Formula & Space group & Functional & Result & expt. \\
\hline
Zr₃Mo₃Ge₂Si & P-62m & r2SCAN & density 7.890 g/cm³; mean distance to the nearest neighbour 2.654 Å; lattice constant a 7.147 Å; lattice constant c 3.496 Å; mean distance from the Mo site to its 12 nearest neighbours 2.912 Å & - \\
Cd₃HfSe₂Br₆ & P2₁/c & PBEsol & density 5.275 g/cm³; mean distance to the nearest neighbour 2.580 Å; lattice constant a 6.838 Å; lattice constant b 7.833 Å; lattice constant c 13.55 Å; β of the conventional cell 90.02 ° & - \\
Na₂O (sodium oxide) & P4₂/mnm & r2SCAN & density 2.096 g/cm³; mean distance to the nearest neighbour 2.279 Å; lattice constant a 5.196 Å; lattice constant c 3.638 Å; mean distance from the Na site to its 3 nearest neighbours 2.288 Å & Na2O (Fm-3m): density = 2.395 g/cm³ \\
ZrP₂O₆Cl₂ & P-3m1 & r2SCAN+D3(BJ) & density 3.059 g/cm³; mean distance to the nearest neighbour 1.651 Å; lattice constant a 5.510 Å; lattice constant c 6.610 Å; mean distance from the Cl site to its first shell of neighbours 1.991 Å & - \\
Sn2S3 & R-3m & rVV10 & density 4.412 g/cm³; mean distance to the nearest neighbour 2.637 Å; lattice constant a 3.814 Å; lattice constant c 59.79 Å; mean distance from the S site to its first shell of neighbours 2.864 Å & Sn2S3 (ottemannite, Pnma): density = 4.87 g/cm³ (synthetic) \\
Na₂La₂BiCl₅ & I4/mmm & r2SCAN+D3(BJ) & density 3.429 g/cm³; mean distance to the nearest neighbour 2.893 Å; lattice constant a 6.194 Å; lattice constant c 17.93 Å; mean distance from the Bi site to its 6 nearest neighbours 3.137 Å & - \\
Zr₃Co₂Sn₃ & P-62m & r2SCAN & density 8.167 g/cm³; mean distance to the nearest neighbour 2.745 Å; lattice constant a 7.207 Å; lattice constant c 3.380 Å; mean distance from the Sn site to its 12 nearest neighbours 3.065 Å & - \\
SO₂ (sulfur dioxide) & Ima2 & HSE06 & density 1.397 g/cm³; mean distance to the nearest neighbour 1.422 Å; lattice constant a 8.506 Å; lattice constant b 15.56 Å; lattice constant c 4.603 Å; mean distance from the S site to its first shell of neighbours 2.236 Å & SO2 (phase not stated): density = 1.9 g/cm³ \\